Calculated properties

[rev-vdW-DF2] surface reaction SiH3CH3* → CH3* + SiH3* over Si-terminated C54-phase TiSi2(111) pre-covered by 5.9 I atoms per square nanometre, 1.36 nm² cell (remark: this method missed its lab check on clean surfaces' barriers; the layer has a lower arrangement that the search missed; DFT didn't follow the whole path): activation barrier relative to the adsorbed reactant = 1.59 eV, TS energy vs. gas-phase reactant = 1.25 eV
[RPBE//rev-vdW-DF2] conversion of surface-bound Mo(N(CH3)2)4 into Mo(CH3NCH2)(N(CH3)2)3* and an adsorbed H atom on a (321) molybdenum surface with a coadsorbed CO layer of 6.6 per nm², 1.67 nm² cell (remark: the layer rearranges into a higher form than its reference, and a lower one may exist; the reactant is unbound in this method, so this means little): activation barrier relative to the adsorbed reactant = 0.71 eV
[optB88-vdW//rev-vdW-DF2] the reaction N2O* → NO* + N* on Ru(0001) precovered with 9.8 O per nm², 1.02 nm² cell (remark: the same calculation in rev-vdW-DF2 missed its lab check on clean surfaces' barriers; the barrier may be too high, as the path starts above the reactants' lowest state): activation barrier relative to the adsorbed reactant = 0.89 eV, E_a of the reverse step, with the products adsorbed apart as the reference = 1.76 eV, TS energy vs. gas-phase reactant = 0.16 eV, transition-state destabilization relative to the clean surface, both energies referenced to the gas (positive = less stable) = 1.31 eV
[r2SCAN+rVV10//rev-vdW-DF2] the reaction cyclo[CCHCHCHCHCH]* → CHCHCHCHCCH* on W(110) (remark: the same calculation in rev-vdW-DF2 missed its lab check): activation barrier relative to the adsorbed reactant = 0.62 eV